First-principles data

gallium telluride (GaTe) (R3m, no. 160) was studied in r2SCAN+rVV10 and r2SCAN (remark: signs depend on the cell's orientation), where its piezoelectric charge constant (d15) equals 2.9 pC/N, its piezoelectric charge constant (d22) equals -1.9 pC/N, its piezoelectric charge constant (d31) equals -0.2 pC/N and its piezoelectric charge constant (d33) equals 2.2 pC/N.